{"compound": "amorphous HfO2 with 6.7 F atoms/nm²", "system": "surface Hf atom (bonded to 6 O, and to Cl of the adsorbate; 4.0 Å below the adsorbate-free surface's top heavy atom) beside intact adsorbed Cl2, coverage 0.84 × 10¹⁴ cm⁻²", "method": "r²SCAN ΔSCF on r²SCAN+rVV10 geometries", "remark": "its lab check passed, but had no case like this; one small patch, and a learned potential made the glass; the surface is metastable, as it has a lower form; less sure for a transition metal in a compound", "Hf 4f7/2 binding energy shift relative to the substrate peak [eV]": 0.01, "Hf 4f7/2 initial-state shift vs. the substrate line [eV]": -0.03, "final-state (screening) contribution to the Hf 4f7/2 binding energy shift from the substrate line [eV]": 0.04}